Compound	Case	Method	Remark	Result
a-In–Ga–Zn–O with cation ratio In:Ga:Zn = 2:1:1	Zn atom (bonded to 4 O at 1.89 to 2.05 Å), defect-free, quenched sample 6	r2SCAN with semicore states	such values missed their lab check; a learned potential made the glass	nuclear quadrupole coupling constant C_Q of ⁶⁷Zn 29.3 MHz
silicon (100) (clean p(2×2) asymmetric-dimer starting surface, HF uptake 0.8 nm⁻²)	recoil ejection of SiF from the surface, kick along the outward normal to the group SiF as a whole, which has 3 Si-Si bonds to the surface and whose Si lies 1.49 Å below the highest atom, 1.18 nm² cell at 0 K, one trajectory after a recoil of 8.317 eV	r2SCAN molecular dynamics	-	largest displacement of any substrate atom when the SiF fragment breaks free of the surface 1.35 angstrom
clean Si(001)-2×1, with its top layer of Ge	reaction As4(g) → As4* (adsorption of a growth species), 2.36 nm² cell	RPBE//r2SCAN+rVV10	not checked against measurements	adsorption energy (negative values indicate binding) -0.20 eV
the gas-phase dissociative ionization e⁻ + CH3 → CH2 + H⁺ + 2 e⁻	-	PBE0-D3(BJ)//ωB97X-D3(BJ)	not checked against measurements	0 K thermochemical limit for the reaction 18.26 eV